{"compound": "interstitial H in a stack of orthorhombic Hf0.5Zr0.5O2 between W(001) electrodes", "system": "1.5 Å from the electrode's outer plane at interface 2, 7.5×10¹³ per cm²", "method": "GGA-PBEsol", "remark": "one site in one model; the oxide holds a little charge at the Fermi level; only its sign was checked against measurements", "shift of the electron barrier (positive if the effective work function rises) [eV]": -0.03}
{"compound": "HfI₄/β-Mo₂N(001) adsorption system, bare surface", "system": "molecularly adsorbed at 0.69 per nm²", "method": "rev-vdW-DF2", "remark": "the surface is metastable, as it has a lower form", "shortest bond from adsorbate Hf to surface Mo [Å]": 2.91}
{"compound": "gaseous bis(1-dimethylamino-2-propoxo)nickel (Ni(dmap)2)", "system": "N atom (bonded to 3 C and Ni; one of 2 alike), in the isolated-molecule limit", "method": "r2SCAN ΔSCF on r2SCAN+rVV10 geometries", "remark": "its lab check passed, but lacked some of these elements", "core-level N 1s binding energy (from the vacuum level, calibrated to one measured line) [eV]": 405.45, "core-level N 1s binding-energy shift (relative to N bonded to 3 H in gaseous NH3) [eV]": -0.07, "initial-state part of the N 1s shift (relative to N bonded to 3 H in gaseous NH3) [eV]": 1.96, "final-state (screening) part of the N 1s shift (relative to N bonded to 3 H in gaseous NH3) [eV]": -2.03}
{"compound": "IGZO (ZnInGaO₄)", "space_group": "R3m", "system": "Hf(Zn) center, ordered approximant, net defect charge +2 e", "method": "GGA-PBEsol", "remark": "its small supercell probably lowers the symmetry", "on-site force constant of Hf (softest direction) [eV/Å²]": 28.9, "on-site force constant of Hf (intermediate direction) [eV/Å²]": 31.1, "on-site force constant of Hf (stiffest direction) [eV/Å²]": 31.3}